Simulation summary

Q: What does HSE06 on r2SCAN geometries give for antimony-doped R3m InGaZnO₄ with a dopant concentration of 3.1×10²¹ cm⁻³ (25% of the indium sites) (crystal with Ga and Zn in separate layers, periodic array of neutral dopants, at the undoped r2SCAN lattice, no spin-orbit coupling) (remark: not checked against measurements; the conduction band edge is ill-defined)?
A: The shift with doping of the lowest-lying state of the split conduction band minimum (CBM) is -1.787 eV, the spectral weight carried by the lowest level arising from the conduction-band-edge splitting is 48 %, the shift of the second-lowest split CBM level upon doping is 1.000 eV and the spectral weight of the second-lowest level formed by splitting of the conduction band edge E_c is 49 %.

Task: estimate the LAK on r2SCAN geometries result for the F-43m InP host with germanium incorporated at 1.56% of the indium lattice positions (3.1×10²⁰ cm⁻³) (periodic array of neutral dopants, at the undoped r2SCAN+rVV10 lattice, no spin-orbit coupling) (remark: not checked against measurements; its carriers are neither clearly free nor bound; the conduction band edge is ill-defined).
Answer: doping-induced shift of the lowest majority-spin CBM sublevel -0.235 eV, spectral weight of the lowest majority-spin level of the split conduction band minimum 55 %, ΔE on doping (2nd-lowest sublevel of the split CB edge, majority spin) 0.197 eV and spectral weight of the second-lowest level into which the conduction band edge splits (majority spin) 44 %

Task: estimate the HSE06 on r2SCAN geometries result for β-Ga2O3 (C2/m) with Nb on 4.17% of the Ga sites (1.6×10²¹ cm⁻³) (periodic array of neutral dopants, site beside 6 O, at the undoped r2SCAN lattice, site symmetry m, no spin-orbit coupling) (remark: not checked against measurements; dopant states pin the Fermi level, so the carrier count is an estimate).
Answer: doping-induced shift of the lowest majority-spin CBM sublevel -0.210 eV, spectral weight of the lowest majority-spin level of the split conduction band minimum 10 %, ΔE on doping (2nd-lowest sublevel of the split CB edge, majority spin) 0.156 eV and spectral weight of the second-lowest level into which the conduction band edge splits (majority spin) 86 %

Task: estimate the TASK on r2SCAN geometries result for SiGe (F-43m) with C on 0.926% of the Ge sites (2.2×10²⁰ cm⁻³) (ordered alloy, periodic array of neutral dopants, at the undoped r2SCAN lattice, no spin-orbit coupling) (remark: not checked against measurements).
Answer: shift with doping of the lowest-lying state of the split conduction band minimum (CBM) -0.036 eV, spectral weight carried by the lowest level arising from the conduction-band-edge splitting 48 %, shift of the second-lowest split CBM level upon doping 0.011 eV and spectral weight of the second-lowest level formed by splitting of the conduction band edge E_c 49 %

Task: estimate the LAK on r2SCAN geometries result for Tl-substituted Ge (Fd-3m, dopant site fraction 3.12%, dopant density 1.4×10²¹ cm⁻³) (periodic array of neutral dopants, at the undoped r2SCAN lattice, no spin-orbit coupling, conduction band edge taken at L) (remark: not checked against measurements).
Answer: shift with doping of the lowest-lying state of the split conduction band minimum (CBM) 0.045 eV, spectral weight carried by the lowest level arising from the conduction-band-edge splitting 71 %, shift of the second-lowest split CBM level upon doping 0.267 eV and spectral weight of the second-lowest level formed by splitting of the conduction band edge E_c 21 %

Q: What does r2SCAN meta-GGA give for P63mc 4H-SiC with 1.56% substitution of C by Ge (7.6×10²⁰ cm⁻³) (periodic array of neutral dopants, site beside 4 Si (quasi-cubic), at the undoped r2SCAN lattice, site symmetry 3m, no spin-orbit coupling) (remark: not checked against measurements; another form is close in energy, and other methods may prefer it)?
A: The shift with doping of the lowest-lying state of the split conduction band minimum (CBM) is -0.021 eV, the spectral weight carried by the lowest level arising from the conduction-band-edge splitting is 81 %, the shift of the second-lowest split CBM level upon doping is 0.087 eV, the spectral weight of the second-lowest level formed by splitting of the conduction band edge E_c is 10 %, the shift ΔE of the third-lowest CBM-derived level upon doping is 0.200 eV and the spectral weight of the third-lowest level into which the conduction band edge splits is 8 %.

Task: estimate the TASK on r2SCAN geometries result for Fd-3m Ge_(1−x)Te_x with x = 0.781% (3.4×10²⁰ substitutional Te atoms per cm³) (periodic array of neutral dopants, at the undoped r2SCAN lattice, no spin-orbit coupling, conduction band edge taken at L) (remark: not checked against measurements; its carriers are neither clearly free nor bound).
Answer: shift with doping of the lowest-lying state of the split conduction band minimum (CBM) -0.329 eV, spectral weight carried by the lowest level arising from the conduction-band-edge splitting 15 %, shift of the second-lowest split CBM level upon doping -0.035 eV and spectral weight of the second-lowest level formed by splitting of the conduction band edge E_c 74 %

Task: estimate the TASK on r2SCAN geometries result for Si (Fd-3m) with Te on 1.85% of the Si sites (9.2×10²⁰ cm⁻³) (periodic array of neutral dopants, at the undoped r2SCAN lattice, no spin-orbit coupling) (remark: not checked against measurements).
Answer: shift with doping of the lowest-lying state of the split conduction band minimum (CBM) -0.212 eV, spectral weight carried by the lowest level arising from the conduction-band-edge splitting 78 %, shift of the second-lowest split CBM level upon doping 0.113 eV and spectral weight of the second-lowest level formed by splitting of the conduction band edge E_c 15 %

Task: estimate the r2SCAN meta-GGA result for P63mc 4H-SiC with 0.781% substitution of C by P (3.8×10²⁰ cm⁻³) (periodic array of neutral dopants, site beside 4 Si (quasi-cubic), at the undoped r2SCAN lattice, site symmetry 3m, no spin-orbit coupling) (remark: not checked against measurements; another form is close in energy, and other methods may prefer it).
Answer: shift with doping of the lowest-lying state of the split conduction band minimum (CBM) -0.105 eV, spectral weight carried by the lowest level arising from the conduction-band-edge splitting 24 %, shift of the second-lowest split CBM level upon doping -0.021 eV, spectral weight of the second-lowest level formed by splitting of the conduction band edge E_c 66 %, shift ΔE of the third-lowest CBM-derived level upon doping 0.074 eV and spectral weight of the third-lowest level into which the conduction band edge splits 8 %

Q: What does r2SCAN meta-GGA give for 4H-SiC (P63mc) with P on 1.56% of the Si sites (7.6×10²⁰ cm⁻³) (periodic array of neutral dopants, site beside 4 C (quasi-cubic), at the undoped r2SCAN lattice, site symmetry 3m, no spin-orbit coupling) (remark: not checked against measurements; another form is close in energy, and other methods may prefer it)?
A: The shift with doping of the lowest-lying state of the split conduction band minimum (CBM) is -0.071 eV, the spectral weight carried by the lowest level arising from the conduction-band-edge splitting is 33 %, the shift of the second-lowest split CBM level upon doping is -0.030 eV and the spectral weight of the second-lowest level formed by splitting of the conduction band edge E_c is 63 %.

Task: estimate the TASK on r2SCAN+rVV10 geometries result for 2H-MoSe2 (P63/mmc) with N on 6.25% of the Se sites (2.0×10²¹ cm⁻³) (bulk layered crystal, periodic array of neutral dopants, at the undoped r2SCAN+rVV10 lattice, no spin-orbit coupling) (remark: not checked against measurements; its carriers are neither clearly free nor bound).
Answer: shift with doping of the lowest-lying state of the split conduction band minimum (CBM) 0.075 eV, spectral weight carried by the lowest level arising from the conduction-band-edge splitting 45 %, shift of the second-lowest split CBM level upon doping 0.194 eV, spectral weight of the second-lowest level formed by splitting of the conduction band edge E_c 17 %, shift ΔE of the third-lowest CBM-derived level upon doping 0.338 eV and spectral weight of the third-lowest level into which the conduction band edge splits 15 %

Q: What does r2SCAN meta-GGA give for 3C-SiC:Te (F-43m, [Te] = 1.5×10²¹ cm⁻³, 3.12% of C sites) (periodic array of neutral dopants, at the undoped r2SCAN lattice, no spin-orbit coupling) (remark: not checked against measurements)?
A: The shift with doping of the lowest-lying state of the split conduction band minimum (CBM) is -0.771 eV, the spectral weight carried by the lowest level arising from the conduction-band-edge splitting is 31 %, the shift of the second-lowest split CBM level upon doping is 0.049 eV and the spectral weight of the second-lowest level formed by splitting of the conduction band edge E_c is 66 %.

Task: estimate the TASK on r2SCAN geometries result for P63mc 4H-SiC with 0.781% substitution of C by Sn (3.8×10²⁰ cm⁻³) (periodic array of neutral dopants, site beside 4 Si (hexagonal), at the undoped r2SCAN lattice, site symmetry 3m, no spin-orbit coupling) (remark: not checked against measurements; another form is close in energy, and other methods may prefer it).
Answer: shift with doping of the lowest-lying state of the split conduction band minimum (CBM) -0.125 eV, spectral weight carried by the lowest level arising from the conduction-band-edge splitting 29 %, shift of the second-lowest split CBM level upon doping 0.017 eV and spectral weight of the second-lowest level formed by splitting of the conduction band edge E_c 66 %

Q: What does r2SCAN meta-GGA give for Sn-substituted Ge (Fd-3m, dopant site fraction 3.12%, dopant density 1.4×10²¹ cm⁻³) (periodic array of neutral dopants, at the undoped r2SCAN lattice, no spin-orbit coupling, conduction band edge taken at L) (remark: not checked against measurements)?
A: The shift with doping of the lowest-lying state of the split conduction band minimum (CBM) is -0.009 eV, the spectral weight carried by the lowest level arising from the conduction-band-edge splitting is 74 %, the shift of the second-lowest split CBM level upon doping is 0.187 eV and the spectral weight of the second-lowest level formed by splitting of the conduction band edge E_c is 23 %.

Q: What does TASK on r2SCAN geometries give for the F-43m InP host with carbon incorporated at 3.7% of the phosphorus lattice positions (7.3×10²⁰ cm⁻³) (periodic array of neutral dopants, at the undoped r2SCAN+rVV10 lattice, no spin-orbit coupling) (remark: not checked against measurements)?
A: The shift with doping of the lowest-lying state of the split conduction band minimum (CBM) is -0.165 eV, the spectral weight carried by the lowest level arising from the conduction-band-edge splitting is 84 %, the shift of the second-lowest split CBM level upon doping is 0.483 eV and the spectral weight of the second-lowest level formed by splitting of the conduction band edge E_c is 14 %.

Task: estimate the LAK on r2SCAN geometries result for 3C-SiC:Ga (F-43m, [Ga] = 3.0×10²¹ cm⁻³, 6.25% of C sites) (periodic array of neutral dopants, at the undoped r2SCAN lattice, no spin-orbit coupling) (remark: not checked against measurements; its carriers are neither clearly free nor bound; the conduction band edge is ill-defined).
Answer: dopant-induced shift of the lowest split conduction-band-edge level in the minority spin channel -0.411 eV, spectral weight w of the lowest-lying sublevel of the minority-spin conduction-band edge 30 %, energy of the second-lowest minority-spin CBM-derived level relative to the undoped CBM 0.227 eV and share of the conduction-band-edge spectral weight in its second-lowest split component (minority spin) 65 %

Q: What does TASK on r2SCAN geometries give for Fd-3m Ge_(1−x)As_x with x = 1.56% (6.8×10²⁰ substitutional As atoms per cm³) (periodic array of neutral dopants, at the undoped r2SCAN lattice, no spin-orbit coupling, conduction band edge taken at L) (remark: not checked against measurements)?
A: The shift with doping of the lowest-lying state of the split conduction band minimum (CBM) is -0.380 eV, the spectral weight carried by the lowest level arising from the conduction-band-edge splitting is 13 %, the shift of the second-lowest split CBM level upon doping is -0.048 eV and the spectral weight of the second-lowest level formed by splitting of the conduction band edge E_c is 84 %.

Q: What does TASK on r2SCAN geometries give for phosphorus-doped 3C-SiC (F-43m) with [P_C] = 4.5×10²⁰ cm⁻³ (0.926% of that sublattice) (periodic array of neutral dopants, at the undoped r2SCAN lattice, no spin-orbit coupling) (remark: not checked against measurements)?
A: The shift with doping of the lowest-lying state of the split conduction band minimum (CBM) is -0.120 eV, the spectral weight carried by the lowest level arising from the conduction-band-edge splitting is 33 %, the shift of the second-lowest split CBM level upon doping is -0.018 eV and the spectral weight of the second-lowest level formed by splitting of the conduction band edge E_c is 67 %.

Q: What does TASK on r2SCAN geometries give for the F-43m InP host with tin incorporated at 3.12% of the indium lattice positions (6.1×10²⁰ cm⁻³) (periodic array of neutral dopants, at the undoped r2SCAN+rVV10 lattice, no spin-orbit coupling) (remark: not checked against measurements; its carriers are neither clearly free nor bound; the conduction band edge is ill-defined)?
A: The doping-induced shift of the lowest majority-spin CBM sublevel is -0.258 eV, the spectral weight of the lowest majority-spin level of the split conduction band minimum is 63 %, the ΔE on doping (2nd-lowest sublevel of the split CB edge, majority spin) is 0.205 eV and the spectral weight of the second-lowest level into which the conduction band edge splits (majority spin) is 34 %.

Q: What does r2SCAN meta-GGA give for 3C-SiC (F-43m) with In on 6.25% of the C sites (3.0×10²¹ cm⁻³) (periodic array of neutral dopants, at the undoped r2SCAN lattice, no spin-orbit coupling) (remark: not checked against measurements; the conduction band edge is ill-defined)?
A: The shift with doping of the lowest-lying state of the split conduction band minimum (CBM) is -0.601 eV, the spectral weight carried by the lowest level arising from the conduction-band-edge splitting is 26 %, the shift of the second-lowest split CBM level upon doping is 0.345 eV and the spectral weight of the second-lowest level formed by splitting of the conduction band edge E_c is 63 %.